Computed values

Crystal; Case; Theory; WBI of the Sc–N bond to the leaving group; Intrinsic atomic orbital (IAO) charge on the Sc center [e]; Leaving N atom charge (IAO) [e]
the transition state in the aqueous cleavage of the Sc-N bond of ScF2(H2O)-NHSc(OH)2(H2O) (a cluster model of ScN) by acid hydrolysis with H3O⁺; "3 further explicit waters, etchant at 1 mol/L, hydrolysis; at this point: Sc-N breaks and H transfer"; ωB97M-V/SMD//B3LYP-D4; 0.11; 1.50; -0.99